Simulation summary

| Formula | Symmetry | System | lab value | Functional | Remark | Result |
|---|---|---|---|---|---|---|
| tetragonal CrWMo2Pt8 | I4/mmm, No. 139 | - | - | DFT (r2SCAN) | - | energy of formation -0.32 eV per atom |
| B2 AuMg | Pm-3m | +2.25% biaxial strain in the (001) plane | - | HSE12+SOC | doubtful: the k-mesh, or the interpolation on it, may be too coarse; without LO-TO splitting | top optical phonon 192 cm⁻¹ |
| cubic TiMo3 | Fm-3m, No. 225 | - | - | DFT (PBEsol) | - | resistivity at 300 K 7.2 μΩ cm |
| tetragonal Pb2CuZnO4 | P4/mmm, No. 123 | - | - | hybrid DFT (HSE06) | - | energy of formation -0.75 eV per atom |
| LaZrTaO6 | P42nm | - | - | SevenNet-l3i5 (machine-learned potential) | - | lowest optical phonon at the zone centre (negative if imaginary) 28.35 cm⁻¹ |
| trigonal Li2SrPbBi2 | P-3m1, No. 164 | - | - | r²SCAN+D3(BJ) | - | hole mass (harmonic mean over directions) 0.185 m_e; median energy of the optical transitions 1.789 eV |
| rhombohedral HgGa4P4S | R3m, No. 160 | - | - | DFT (PBEsol) | - | energy of formation -0.37 eV per atom |
| tetragonal Al2GeSe | I-42d, No. 122 | +2% (001) biaxial strain | - | DFT (r2SCAN) | - | lattice constant a 5.838 Å; lattice constant c 11.36 Å; density 3.526 g/cm³; mean distance to the nearest neighbour 2.475 Å; shortest distance from Se to its first shell of neighbours 2.571 Å; longest distance from Se to its first shell of neighbours 2.571 Å |
| scheelite-type YVO4 | I41/a | +2% uniaxial strain along [001], other dimensions held | unstrained YVO4 (I41/amd): refractive index 1.97 (at 800 nm) | HSE06+BSE | - | binding energy of the lowest direct exciton 1.063 eV; energy of the lowest bright exciton 3.730 eV; refractive index at 589 nm with excitons 2.256 |
| rhombohedral MgZnIn4O8 | R3m, No. 160 | - | - | DFT (r2SCAN) | - | density 6.369 g/cm³; mean distance to the nearest neighbour 2.077 Å; lattice constant a 6.344 Å; lattice constant c 15.19 Å; mean distance from the In site to its first shell of neighbours 2.154 Å |
| rhombohedral KAuF6 | R-3, No. 148 | - | - | RS-DDH | - | theoretical band gap 6.53 eV |
| monoclinic CsAuICl | Cm, No. 8 | - | - | DFT (PBEsol) | - | static permittivity 4.1 |